With PBE+D3(BJ), we obtain for disodium tetrasulfide (NaS2) (P-3m1, trigonal) an average DOS within approximately ±0.2 eV of the Fermi level of 0.805 states/eV per atom, an average electron speed at the Fermi level of 3.566 10⁵ m/s and a relative total energy (I-42d phase taken as zero) of 812.8 meV atom⁻¹.
With LDA, we obtain for Pd2AuIn (Fm-3m, cubic) (at 2.5 GPa) an average DOS within approximately ±0.2 eV of the Fermi level of 0.368 states/eV per atom and an average electron speed at the Fermi level of 9.232 10⁵ m/s.
Calculations on MoNbCo6 (P4/mmm, tetragonal) with LAK yield an average DOS within approximately ±0.2 eV of the Fermi level of 0.779 states/eV per atom.
Calculations on nickel disilicide (NiSi2) (Fm-3m, cubic) (+1% biaxial strain in the (001) plane) with PBE yield an average DOS within approximately ±0.2 eV of the Fermi level of 0.293 states/eV per atom and an average electron speed at the Fermi level of 6.742 10⁵ m/s.
With PW91, we obtain for SiIn (I-4m2, tetragonal) an average DOS within approximately ±0.2 eV of the Fermi level of 0.495 states/eV per atom and an average electron speed at the Fermi level of 10.06 10⁵ m/s.
Calculations on 3C-metallic silver with PBE yield an average DOS within approximately ±0.2 eV of the Fermi level of 0.274 states/eV per atom, an average electron speed at the Fermi level of 13.96 10⁵ m/s, an arithmetic mean of the Voigt and Reuss shear moduli of 27.51 GPa, an isotropic Young's modulus in the Voigt–Reuss–Hill (VRH) scheme of 74.99 GPa, a second-order elastic constant C11 of 110.8 GPa and a second-order elastic constant C12 of 81.13 GPa. Experimentally, it has a shear modulus of 27 GPa, a Young's modulus of 83 GPa (bulk reference value), a C11 of 124 GPa (single crystal, 300 K) and a C12 of 89.4 GPa (single crystal).
With PBE, we obtain for Mo5Ag (P2/m) an average DOS within approximately ±0.2 eV of the Fermi level of 0.649 states/eV per atom.
With PBE, we obtain for TaHf2V2N5 (R3m, rhombohedral) (at 4 GPa) an average DOS within approximately ±0.2 eV of the Fermi level of 0.618 states/eV per atom.
With PBEsol, we obtain for Heusler Co2MnGa (Fm-3m) an average DOS within approximately ±0.2 eV of the Fermi level of 0.545 states/eV per atom, an average electron speed at the Fermi level of 2.030 10⁵ m/s, a spin polarization near the Fermi level of 76.17 %, a maximum spin magnetic moment on a single atom of 2.658 μB, a direction-averaged ω_p of 2.160 eV and a bulk resistivity × MFP, directional mean of 26.05 10⁻¹⁶ Ω m². Experiment gives Co2MnGa (Fm-3m) an ordered moment of 3 μB (L21, for Mn).
Calculations on W3Re (P2/m) with PBEsol yield an average DOS within approximately ±0.2 eV of the Fermi level of 0.715 states/eV per atom, an average electron speed at the Fermi level of 6.109 10⁵ m/s, an arithmetic mean of the Voigt and Reuss shear moduli of 154.1 GPa, an isotropic Young's modulus in the Voigt–Reuss–Hill (VRH) scheme of 401.4 GPa, a Poisson's ratio (Voigt–Reuss–Hill average) of 0.302 and a polycrystalline longitudinal elastic wave velocity v_l of 5.234 km s⁻¹.
With vdW-DF-cx, we obtain for WMoN2Br2 (P-6m2, hexagonal) an average DOS within approximately ±0.2 eV of the Fermi level of 0.861 states/eV per atom.
With rSCAN, we obtain for TiIrPd2Si4 (Pm) an average DOS within approximately ±0.2 eV of the Fermi level of 0.251 states/eV per atom.
Calculations on CoNi2Cu (Cmmm) with PBEsol yield an average DOS within approximately ±0.2 eV of the Fermi level of 1.296 states/eV per atom, an average electron speed at the Fermi level of 2.314 10⁵ m/s, a spin polarization near the Fermi level of -74.02 % and a maximum spin magnetic moment on a single atom of 1.822 μB.
With PBEsol, we obtain for NiCuAl2 (Imm2, orthorhombic) an average DOS within approximately ±0.2 eV of the Fermi level of 0.394 states/eV per atom, an average electron speed at the Fermi level of 6.528 10⁵ m/s, a direction-averaged ω_p of 6.382 eV and a bulk resistivity × MFP, directional mean of 9.437 10⁻¹⁶ Ω m².
Calculations on MnFeCo6 (P4/mmm) with WC yield an average DOS within approximately ±0.2 eV of the Fermi level of 1.519 states/eV per atom, a spin polarization near the Fermi level of -17.54 % and a maximum spin magnetic moment on a single atom of 2.540 μB.
Calculations on AuAsPF (P3m1) with PBEsol+D3(BJ) yield an average DOS within approximately ±0.2 eV of the Fermi level of 0.599 states/eV per atom and an average electron speed at the Fermi level of 3.693 10⁵ m/s.